Simulation summary

crystal & symmetry & case & theory & largest spin moment on one atom [μB] \\
\hline
spinel zinc thiochromite & Fd$\bar{3}$m & ferromagnetically ordered & TASK & 3.036 \\
Ni$_4$PbMn$_3$O$_{12}$ & Im$\bar{3}$ & - & DFT-r2SCAN & 3.740 \\